Task: estimate the optB86b-vdW on r²SCAN geometries result for calcium impurity atoms dissolved in TiSi2 (titanium disilicide) in Fddd, no. 70 (chemical potentials bounded by the elemental phases or spontaneous vacancy formation, competing compounds not considered) (remark: the same calculation in r2SCAN missed its lab check).
Answer: equilibrium activation energy for diffusion by the Si vacancy mechanism, relative to its most stable site (Ti-rich limit) 2.05 eV and equilibrium activation energy Q for diffusion via Si vacancies in the Si-rich limit, measured from its lowest-energy site 4.01 eV

Task: estimate the optB86b-vdW on r²SCAN geometries result for dissolved La in TiSi in Pnma (rich limits set by the pure elements or spontaneous vacancies, ignoring other compounds) (remark: the same calculation in r2SCAN missed its lab check; this route is in doubt).
Answer: equilibrium activation energy for diffusion by the Si vacancy mechanism, relative to its most stable site (Ti-rich limit) 2.28 eV and equilibrium activation energy Q for diffusion via Si vacancies in the Si-rich limit, measured from its lowest-energy site 6.92 eV